Calculated properties

[LAK on r2SCAN geometries] indium zinc oxide (amorphous, 5 In per 1 Zn), O atom (bonded to 4 In; 3.61 Å from the defect) at an O vacancy (charge +2; the missing O was bonded to 4 In; nearest metals In at 2.1 Å, In at 2.4 Å, In at 2.6 Å, In at 3.1 Å and In at 3.1 Å) (remark: such values missed their lab check; a learned potential made the glass): ¹⁷O quadrupolar coupling constant C_Q = -2.63 MHz
[PBEsol ΔSCF on r2SCAN geometries] h-boron nitride in P6_3/mmc, C_B-Be_B pair, at the measured lattice, charge 0, atom: N with 1 C at 1.33 Å, 1 B at 1.46 Å and 1 Be at 1.59 Å, 1.3 Å from the defect (remark: such values missed their lab check): ΔEB(N 1s) relative to the perfect crystal = 0.35 eV
[r2SCAN+rVV10] Ce-substituted wurtzite ZnO (cation-site fraction 2.08%) with compensating cation vacancies (cation-site fraction 2.08%), cell and ions relaxed to zero stress, single Zn46CeO48 SQS cell (remark: not checked against measurements): longitudinal bulk acoustic wave velocity along the c axis, open circuit = 6.34 km s⁻¹
[PBEsol ΔSCF on r2SCAN+rVV10 geometries] α-cristobalite SiO2(101) with 2.4 OSiMe3 and 2.4 OH per nm², O atom (in C5H5F3O2; bonded to H and C; donating an H bond to O) of reacted trifluoroacetylacetone (enol) (turned into C6H8F3O2 (with CH3 from the slab, on Si)), coverage 0.61 per nm² (remark: its lab check passed, but had no case like this; one of several forms of this termination; other products may be lower): O 1s BE (vs. E_vac of the adsorbate-free surface, one-point calibration to experiment) = 538.10 eV, EB(O 1s) − EB(substrate O 1s) = 0.88 eV
[DFT-r2SCAN] gallium zinc oxide (amorphous, 5 Ga per 1 Zn), O atom (bonded to 3 Ga; 2.67 Å from the defect) at an O vacancy (charge 0; the missing O was bonded to 2 Ga and 1 Zn; nearest metals Ga at 1.6 Å, Ga at 1.7 Å, Zn at 2.6 Å, Ga at 3.0 Å and Ga at 3.3 Å) (remark: not checked against measurements; a learned potential made the glass; with the core hole its sign may differ): O 1s BE shift (initial state only) vs. mean O BE of the defect-free film = 0.36 eV, initial-state oxygen 1s core-electron binding energy minus that of the same atom without the defect = -0.08 eV
[r2SCAN+rVV10] antipolar orthorhombic Pbca HfO2, epitaxial constraint: polar phase (101), biaxial strain +3%, orientation chosen by lowest energy for this phase (remark: not checked against measurements): energy relative to the polar orthorhombic Pca2_1 film = -9.2 meV per formula unit
[ωB97M-V//ωB97X-D3(BJ)] gaseous TeH(NiPr2), name: (diisopropylamido)hydridotellurium: weight of Te-centered 5p orbitals in the fragmented anion's excess-electron orbital = 96 %, excess-electron orbital RMS radius, dissociated anion = 1.8 angstrom
[r2SCAN+rVV10] hydroxylated m-ZrO2(-111) at a bridging OH coverage of 4.5 nm⁻², C atom (bonded to 2 H, C and I) of intact adsorbed EtI, θ = 0.75 nm⁻²: C–H bond length = 1.09 angstrom, d(C–C) = 1.51 angstrom, C–I bond length = 2.17 angstrom, vertical distance above the highest heavy atom of the adsorbate-free surface = 2.2 angstrom